Computed values

A neutral oxygen vacancy defect (VO) in Ba2Mg2Sb2O (space group #194) (42 atoms per supercell) was studied in DD-RSH-CAM, where its calculated gap between filled and empty levels equals 0.786 eV.
Within HSE06, Mg12CSe11 (space group #9) (middle dopant pair) is found to have a calculated gap between filled and empty levels of 1.964 eV, a net spin moment of the cell of 4 μB and a largest spin moment on one atom of 1.206 μB.